Computed values

PET-OMAD-S+D3(BJ) (machine-learned potential) predicts that monoclinic SnGeS₂Se₂ in Pm has a lowest zone-centre optic mode frequency (negative when imaginary) of 79.83 cm-1. LDA predicts that tetragonal In₂AlSb₃ in I-4m2 has a volume per atom of 31.5 Å^3/atom. GW (G0W0@PBEsol) predicts that wurtzite gallium(III) nitride in P6₃mc (+1.6% (10-10) biaxial strain) has a calculated band-gap energy of 2.52 eV. Experiment gives unstrained GaN (P63mc) a band gap of 3.39 eV (bulk). PET-MAD-S 1.6 (machine-learned potential) predicts that monoclinic Ge₅SnN₈ in Pm has a formation energy of -0.08 eV atom⁻¹. AM05 predicts that AuCu3-type LaPd₃ has a density of states within about 0.2 eV of the Fermi energy of 0.244 states/eV per atom and a Fermi velocity averaged over the Fermi surface of 7.574 10⁵ m/s. WC+SOC gives fcc elemental silver a Fermi velocity averaged over the Fermi surface of 14.16 10⁵ m/s. PET-OMat-S (machine-learned potential) predicts that hexagonal HfMoN₂ in P-6m2 has an elastic constant C44 of 171.2 GPa, a ν (Hill average) of 0.247, a speed of sound (longitudinal, polycrystalline) of 6.855 km s⁻¹, a polycrystalline transverse sound velocity of 3.976 km s⁻¹ and a Debye characteristic temperature from elastic data of 592.0 K. WC predicts that B2 IrAl in Pm-3m has a volume per atom of 13.4 Å^3/atom.